We ran r²SCAN on the (10-12) surface of VMo2 (space group P-3m1) and found that its surface energy is 3.24 J/m2. We ran r²SCAN on the (11-22) surface of hexagonal LiPd2Be13B2 (space group No. 187) and found that its surface energy is 1.79 J/m2. We ran r²SCAN on the (211) surface of tetragonal TaV2O4F2 (space group No. 136) and found that its surface energy is 1.07 J/m2. When the (110) surface of orthorhombic CoAsTe (space group No. 31) (non-spin-polarized) is calculated with r2SCAN+rVV10, the surface energy is 0.89 J/m2. We ran r2SCAN+rVV10 on the (11-22) surface of alpha-manganese telluride (space group No. 194) (remark: may be polar) and found that its surface energy is 0.89 J/m2. When the (10-11) surface of rhombohedral Y2Mn3Fe (space group No. 166) is calculated with r²SCAN, the surface energy is 1.52 J/m2. We ran r²SCAN on the (210) surface of cubic Mg6PdO8 (space group No. 225) (remark: may be polar) and found that its surface energy is 1.95 J/m2. When the (111) surface of cubic Sr2TiTaO6 (space group No. 225) is calculated with r²SCAN, the surface energy is 1.58 J/m2.